Calculated properties

Sulfur on the nitrogen site (next to 6 Ta) in trigonal MoN2Ta3 in #156 (1/8 substitution) was studied in PBEsol, where its electronic DOS in a window of about ±0.4 eV centered on the Fermi energy equals 0.555 states/eV per atom. monoclinic AuSe3SrY in #11 was studied in r²SCAN, where its effective mass of electrons equals 0.28 mₑ. Within PBEsol+DMFT, MoCrC2 in P-3m1 is found to have a largest persistent d-electron local moment in the paramagnet of 0.305 Bohr magnetons and a largest instantaneous d-shell moment m_inst of 1.919 Bohr magnetons. Within HSEsol, iron on the vanadium site in lacunar spinel GaSe8V4 in #216 (25% Fe-doped) is found to have a total spin magnetic moment of the cell of 4 Bohr magnetons and a maximum atom-resolved spin moment of 2.887 Bohr magnetons. Within r²SCAN, a (100)-oriented surface of tetragonal CdHg4Se2Te3 in #119 (film thickness 6.8 Å) is found to have a mean nearest-neighbor separation of 2.708 Å, a film thickness t from the outermost nuclear positions of 5.129 Å and a shortest interatomic distance of 2.631 Å. A (001)-oriented surface of monoclinic GeMnO3 (film thickness 5.2 Å) was studied in HSE06 (remark: not the ground state), where its mean nearest-neighbor separation equals 1.784 Å, its film thickness t from the outermost nuclear positions equals 5.060 Å and its shortest interatomic distance equals 1.717 Å. Within PBEsol, monoclinic AsNaS2 in #15 is found to have a bulk modulus K of 27 GPa. Lithium on the zinc site in rhombohedral Ga2Se6Zn3 in #146 (1/9 substitution) was studied in r²SCAN+D3(BJ)-ATM, where its substitutional energy equals 0.23 eV. Within PBEsol, manganese on the iridium site (next to 6 Cu and 6 Ir) in rhombohedral Cu2Ir3 in #166 (1/21 substitution) is found to have an electronic DOS in a window of about ±0.4 eV centered on the Fermi energy of 0.848 states/eV per atom, a spin polarization near the Fermi level of 0.18 %, a total spin magnetic moment of the cell of 3.86 Bohr magnetons and a maximum atom-resolved spin moment of 3.305 Bohr magnetons. Within rMS-RPBEl, a neutral oxygen vacancy (3-fold site) in rhombohedral O12ReSc6 in #148 (38 atoms per supercell, pure elements as reference) (remark: doubtful: it includes the strain energy of another functional's geometry) is found to have a formation energy E_f of 3.77 eV. Within HSE06, the (10-10) surface of Fe3As in P63/mmc (13.0 Å film) is found to have a magnetic moment of 2.12 μB per atom. Within r²SCAN, a neutral Mg vacancy in BaMgSiS4 in P21/m (28-atom cell, from the pure elements) is found to have a formation energy E_f of 3.98 eV. Iron on the nickel site (next to 1 Co, 1 Ge, 7 Ni and 4 Si) in monoclinic CoGe2Ni7Si2 in #6 (1/14 substitution) was studied in LDA, where its electronic DOS in a window of about ±0.4 eV centered on the Fermi energy equals 0.582 states/eV per atom. Within PBEsol, silicon on the palladium site (site 2 of 2) in TiAl3-type InPd3 (1/24 substitution) (remark: doubtful) is found to have a substitutional energy of 0.17 eV. Within OFR2, a (110)-cut slab of AlCuPt (~8 Å thick, outermost Cu replaced by Ni) (remark: doubtful) is found to have an electronic DOS in a window of about ±0.2 eV centered on the Fermi energy of 0.613 states/eV per atom. monoclinic Ge2Mg2Se3Te in #8 was studied in r²SCAN, where its formation energy equals -0.69 eV atom⁻¹.